{"formula": "OCH₃-covered SiO₂(101) in the α-cristobalite phase with an areal density of 4.9 OCH₃/nm²", "case": "reaction aniline → NHPh* + H* (by N-H scission, opening one of the surface's Si-O bonds), supercell area 1.63 nm², p_gas = 10 Pa", "xc": "transition-state theory on optB88-vdW//r2SCAN+rVV10", "remark": "r2SCAN+rVV10 missed its lab check on sticking probabilities; with estimated vibrations", "log10 of the forward rate constant from the adsorbed state (s⁻¹) at 250 °C": -9.7}
{"formula": "OH-terminated amorphous Ta₂O₅ (4.7 OH nm⁻²)", "case": "reaction MoCl5 → MoCl4* + Cl* at a full inhibitor layer of butanethiol (bound by BuSH + OH* → C4H9S* + H2O; 3.1 per nm²), supercell area 1.27 nm², p_gas = 10 Pa", "xc": "transition-state theory on rev-vdW-DF2//r2SCAN+rVV10", "remark": "not checked against measurements; an unconfirmed saddle; one patch of a glass that a learned potential made; the slab has a lower form; with estimated vibrations", "log10 of the forward rate constant from the adsorbed state (s⁻¹) at 400 °C": 3.9}
{"formula": "OH-terminated amorphous TiO₂ (4.1 OH nm⁻²)", "case": "reaction HfI4 → HfI3* + I*, supercell area 1.46 nm², p_gas = 10 Pa", "xc": "transition-state theory on HSE06-D3(BJ)//r2SCAN+rVV10", "remark": "r2SCAN+rVV10 missed its lab check on sticking probabilities; one patch of a glass that a learned potential made; with estimated vibrations", "log10 of the forward rate constant from the adsorbed state (s⁻¹) at 250 °C": 2.8}
{"formula": "amorphous Si₃N₄ with surface densities of 4.3 NH₂ and 4.3 NH per nm²", "case": "reaction [C6H5S]* + HfCl4 → Cl* + [C6H5S]HfCl3 at a full inhibitor layer of benzenethiol (bound by PhSH + NH2* → C6H5S* + NH3; 3.4 per nm²), supercell area 1.16 nm², p_gas = 10 Pa", "xc": "transition-state theory on rev-vdW-DF2//r2SCAN+rVV10", "remark": "not checked against measurements; its edge-sharing tetrahedra may be unusually reactive; one patch of a glass that a learned potential made; the slab has a lower form; with estimated vibrations", "log10 of the forward rate constant from the adsorbed state (s⁻¹) at 250 °C": -8.5}